First-principles data

DFT-LDA gives Sn substituting for Al (site 2 of 2) in Al2AsSb [P2] (1 in 12) a substitution energy E_sub of 1.37 eV.